formula	space group	functional	remark	result
Zn4Se3S	I-42m	r2SCAN meta-GGA	-	energy to give off solid Se 1.69 eV per Se atom; mass that the first step gives off as Se 44.7 %
TlGaSe2	I4/mcm	r2SCAN meta-GGA	-	energy to give off solid Se 1.36 eV per Se atom; mass that the first step gives off as Se 36.6 %
β-NaFeO2-type lithium gallium diselenide	-	r2SCAN meta-GGA	-	energy to give off solid Se 1.39 eV per Se atom; mass that the first step gives off as Se 50.5 %
Cu2CdSnSe3S	Cm	r2SCAN meta-GGA	the crystal is unstable	energy to give off solid Se 0.53 eV per Se atom